ωB97X-D3(BJ) predicts that the transition state of the gas-phase ligand exchange MoCp(CO)2(NO) + AlCl3 → MoCl(CO)2(NO) + AlCpCl2 (singlet path, step 1 of 2) has a separation of the aluminum and carbon atoms between which the reaction forms a bond of 2.06 Å and a Mayer bond order of the new Al–C bond made by the reaction of 0.62.

ωB97X-D3(BJ) predicts that gaseous AlMe⁺ (doublet, cation of: methylaluminium) has an internuclear separation R(Al–C) of 1.970 Å.

ωB97X-D3(BJ) predicts that an intermediate of the gas-phase ligand exchange RhCp(CO)2 + AlH3 → RhH(CO)2 + AlH2Cp (off-pathway species, S = 0, with both reactant-side and product-side bonds) has a separation of the aluminum and carbon atoms between which the reaction forms a bond of 2.11 Å and a Mayer bond order of the new Al–C bond made by the reaction of 0.84.

ωB97X-D3(BJ) predicts that the TS of Al(CH3)3(g) + Si(OH)2(OSiH3)2(g) → Al(OSi(OH)(OSiH3)2)(CH3)2(g) + CH4(g) (singlet path; second reactant: a molecular model of a geminal silanol; surface modeled: silica) has a breaking Al–C bond length of 2.10 Å, a Mayer bond order of the breaking Al–C bond of 0.74, a breaking H–O bond length of 1.14 Å, a Mayer bond order of the breaking H–O bond of 0.49, a bond-forming Al···O distance of 1.91 Å and a Mayer bond order of the forming Al-O bond of 0.53.

ωB97X-D3(BJ) gives an intermediate of the gas-phase reaction Al(CH3CH(CH3)O)(CH3)2 + HOSiH2OSiH2OH → Al(OSiH2OSiH2OH)(CH3CH(CH3)O)(CH3) + CH4 (singlet, whose only reacting bonds are the old H-O and the new Al-O and the new H-C; path: direct proton transfer from the second OH; second reactant: a molecular model of a pair of neighbouring silanols; surface modeled: silica) an Al–C distance (bond broken in the reaction) of 3.45 Å, a Mayer bond order (MBO) of the Al–C bond cleaved during the reaction of 0.06, a H-O distance (shorter bond that the reaction breaks) of 0.97 Å, a H-O Mayer bond order (shorter bond that the reaction breaks) of 0.87, a H-O distance (longer bond that the reaction breaks) of 2.66 Å and a H-O Mayer bond order (longer bond that the reaction breaks) of 0.00.

ωB97X-D3(BJ) predicts that gaseous AlMe2(NMe3)⁺ (singlet, cation of: dimethyl(trimethylamine)aluminium) has an aluminum–carbon distance (centre to ligand) of 1.922 Å, an internuclear separation R(Al–N) of 1.971 Å, an angle C-Al-C of 137 degrees and a θ(C–Al–N) of 112 degrees.

ωB97X-D3(BJ) gives the reactant complex of the gas-phase ligand exchange Pt(CH3)3Cp + AlH3 → PtH(CH3)2Cp + AlH2(CH3) (multiplicity: singlet) a separation of the aluminum and carbon atoms between which the reaction forms a bond of 3.34 Å and a Mayer bond order of the new Al–C bond made by the reaction of 0.00.

ωB97X-D3(BJ) gives the transition state of the gas-phase ligand exchange Pt(MeCp)(CH3)3 + AlH3 → PtH(CH3)3 + AlH2(MeCp) (singlet pathway, elementary step 1 of 2) a separation of the aluminum and carbon atoms between which the reaction forms a bond of 2.28 Å and a Mayer bond order of the new Al–C bond made by the reaction of 0.39.

ωB97X-D3(BJ) gives an intermediate of the gas-phase ligand exchange ScCp3 + AlH3 → ScHCp2 + AlH2Cp (spin singlet, original and newly formed bonds coexisting) a separation of the aluminum and carbon atoms between which the reaction forms a bond of 2.13 Å and a Mayer bond order of the new Al–C bond made by the reaction of 0.82.

ωB97X-D3(BJ) gives the gas-phase ligand exchange AlH(CH3)2 + SiH3N(CH3)2 → AlH(N(CH3)2)(CH3) + SiH3CH3 an internuclear separation of the reacting Al–C bond in the first reactant of 1.95 Å, a Mayer bond order of the reacting Al-C bond in the first reactant of 1.06, a Hirshfeld charge of Al in the first reactant of 0.55 e, a d(Si–N) of the reacting bond in the second reactant of 1.72 Å, a Mayer bond order of the reacting Si-N bond in the second reactant of 1.11 and a q_Hirshfeld(Si) in reactant 2 of 0.34 e.

ωB97X-D3(BJ) predicts that the reactant complex of the gas-phase insertion AlH(CH3)2 + SiCl2 → AlH(SiCl2CH3)(CH3) (singlet) has an Al–C distance (bond broken in the reaction) of 1.94 Å, a Mayer bond order (MBO) of the Al–C bond cleaved during the reaction of 1.12, a separation of the aluminum and silicon atoms between which the reaction forms a bond of 2.90 Å, a Mayer bond order of the new Al–Si bond made by the reaction of 0.19, a separation of the silicon and carbon atoms between which the reaction forms a bond of 4.08 Å and a Mayer bond order of the new Si–C bond made by the reaction of 0.00.

ωB97X-D3(BJ) predicts that gaseous AlMe2(NH3)⁺ (singlet, cation of: amminedimethylaluminium) has an aluminum–carbon distance (centre to ligand) of 1.916 Å, an internuclear separation R(Al–N) of 2.014 Å, an angle C-Al-C of 143 degrees and a θ(C–Al–N) of 108 degrees.

ωB97X-D3(BJ) gives an intermediate of the gas-phase ligand exchange Ir(C2H4)2Cp + AlH3 → IrH(C2H4)2 + AlH2Cp (singlet, with both the old and the new bonds) a separation of the aluminum and carbon atoms between which the reaction forms a bond of 1.98 Å and a Mayer bond order of the new Al–C bond made by the reaction of 1.19.

ωB97X-D3(BJ) gives the reactant complex of the gas-phase ligand exchange Ru(C2H5)Cp(CO)2 + AlH3 → RuHCp(CO)2 + AlH2(C2H5) (multiplicity: singlet) a separation of the aluminum and carbon atoms between which the reaction forms a bond of 5.30 Å and a Mayer bond order of the new Al–C bond made by the reaction of 0.00.

ωB97X-D3(BJ) predicts that gaseous AlMe(dmae) (name: (2-dimethylaminoethoxo)(methyl)aluminium) has an aluminum–carbon distance (centre to ligand) of 1.980 Å, an internuclear separation R(Al–O) of 1.764 Å, an internuclear separation R(Al–N) of 2.094 Å, a θ(C–Al–N) of 104 degrees, a θ(C–Al–O) of 115 degrees and a θ(N–Al–O) of 87 degrees.

ωB97X-D3(BJ) gives gaseous Al(nPr)Cl2⁻ (doublet, anion of: dichloro(propyl)aluminium) an aluminum–carbon distance (centre to ligand) of 1.995 Å, an aluminum–chlorine distance (centre to ligand) of 2.219 Å, a θ(C–Al–Cl) of 107 degrees and an angle Cl-Al-Cl of 107 degrees.

ωB97X-D3(BJ) predicts that the gas-phase silylation Al(CH3CH(CH3)O)(CH3)2 + Si2H6 → Al(CH3CH(CH3)O)(SiH3)(CH3) + SiH3CH3 has an internuclear separation of the reacting Al–C bond in the first reactant of 1.95 Å, a Mayer bond order of the reacting Al-C bond in the first reactant of 1.08, a Hirshfeld charge of Al in the first reactant of 0.61 e, a length of the Si-Si bond of the second reactant that undergoes reaction of 2.33 Å, a Si–Si Mayer BO (reacting bond of reactant 2) of 0.95 and a net atomic charge of the reacting Si in reactant 2 by Hirshfeld partitioning of 0.2 e.